1. TiTaGaC (P6$_{3}$mc, hexagonal): r²SCAN ΔH$_{f}$ -0.77 eV/atom
2. Ca$_{2}$GeP$_{2}$ (Cmc2$_{1}$, orthorhombic): r²SCAN ΔH$_{f}$ -0.94 eV/atom
3. CuAsS$_{2}$ (Pna2$_{1}$, orthorhombic): r²SCAN ΔH$_{f}$ -0.17 eV/atom
4. C$_{6}$H$_{5}$O$_{3}$N (P2$_{1}$/m, monoclinic): r2SCAN+rVV10 ΔH$_{f}$ -0.31 eV/atom
5. CsLiZrBr$_{6}$ (P$\bar{3}$1c, trigonal): r2SCAN+rVV10 ΔH$_{f}$ -1.74 eV/atom
6. La$_{3}$Ni$_{6}$Rh$_{2}$Pt (R$\bar{3}$m, rhombohedral): r²SCAN ΔH$_{f}$ -0.42 eV/atom
7. ThRu$_{4}$As$_{12}$ (Im$\bar{3}$, cubic): r²SCAN ΔH$_{f}$ -0.55 eV/atom
8. CaZrTi$_{2}$O$_{7}$ (P$\bar{1}$, triclinic): r²SCAN ΔH$_{f}$ -3.51 eV/atom; vs measured: CaZrTi2O7 (zirconolite, C2/c): formation enthalpy = -3713.8 kJ/mol (298.15 K, oxide melt solution calorimetry)
9. Li$_{2}$Sc$_{2}$HfS$_{6}$ (C2/m, monoclinic): r²SCAN ΔH$_{f}$ -1.96 eV/atom
10. CsKReS$_{4}$ (P2$_{1}$/m, monoclinic): r2SCAN+rVV10 ΔH$_{f}$ -0.96 eV/atom
11. Au$_{8}$ZnIn$_{2}$ (Immm, orthorhombic): r²SCAN ΔH$_{f}$ -0.14 eV/atom
12. C$_{18}$H$_{8}$CuF$_{4}$N$_{2}$O$_{4}$ (P$\bar{1}$, triclinic): r2SCAN+rVV10 ΔH$_{f}$ -0.39 eV/atom
13. Au$_{2}$GaSn (Pmmn, orthorhombic): r²SCAN ΔH$_{f}$ -0.15 eV/atom
14. Ba$_{3}$Bi$_{2}$Te$_{2}$S$_{4}$ (R$\bar{3}$m, rhombohedral): r2SCAN+rVV10 ΔH$_{f}$ -1.47 eV/atom
15. CuInTiS$_{3}$ (Cmcm, orthorhombic): r²SCAN ΔH$_{f}$ -0.93 eV/atom
16. CaMg$_{9}$Au$_{2}$ (I4$_{1}$/amd, tetragonal): r²SCAN ΔH$_{f}$ -0.28 eV/atom
17. YZrRh (Pmmn, orthorhombic): r²SCAN ΔH$_{f}$ -0.58 eV/atom
18. ScZrRhZn (F$\bar{4}$3m, cubic): r²SCAN ΔH$_{f}$ -0.61 eV/atom
19. C$_{12}$H$_{14}$Cl$_{2}$N$_{2}$Zn (C2/c, monoclinic): r2SCAN+rVV10 ΔH$_{f}$ -0.22 eV/atom
20. Rb3AuSe2 (R-3c): r2SCAN+rVV10 ΔH$_{f}$ -1.08 eV/atom
21. Na$_{2}$Cu$_{2}$(P$_{2}$O$_{7}$)F$_{2}$ (C2/c, monoclinic): r2SCAN+U ΔH$_{f}$ -2.21 eV/atom
22. LiGdPo2 (R-3m): r2SCAN+rVV10 ΔH$_{f}$ -1.22 eV/atom
23. Pd$_{2}$Cu$_{7}$ (P$\bar{3}$1m, trigonal): r²SCAN ΔH$_{f}$ -0.04 eV/atom
24. Sc$_{4}$SnC$_{2}$Te (P$\bar{6}$m2, hexagonal): r²SCAN ΔH$_{f}$ -0.88 eV/atom
25. Bi$_{2}$FeIrO$_{8}$ (Cmmm, orthorhombic): r2SCAN+U ΔH$_{f}$ -1.13 eV/atom
26. Rb$_{2}$NaGeAs$_{2}$ (Ibam, orthorhombic): r2SCAN+rVV10 ΔH$_{f}$ -0.46 eV/atom
27. Sr$_{2}$Au$_{4}$SnSi$_{3}$ (P$\bar{4}$m2, tetragonal): r²SCAN ΔH$_{f}$ -0.50 eV/atom
28. Ag$_{4}$Zn (I4/mmm, tetragonal): r²SCAN ΔH$_{f}$ -0.01 eV/atom
29. Rb$_{2}$AgMgCl$_{5}$ (Cmc2$_{1}$, orthorhombic): r2SCAN+rVV10 ΔH$_{f}$ -1.90 eV/atom
30. Rb$_{4}$CeY$_{3}$Te$_{8}$ (R$\bar{3}$m, rhombohedral): r2SCAN+rVV10 ΔH$_{f}$ -1.66 eV/atom
31. Sr$_{2}$RhCu$_{3}$Sn$_{4}$ (P$\bar{4}$m2, tetragonal): r²SCAN ΔH$_{f}$ -0.42 eV/atom
32. YZrFe6B4 (Pmmm): r²SCAN ΔH$_{f}$ -0.26 eV/atom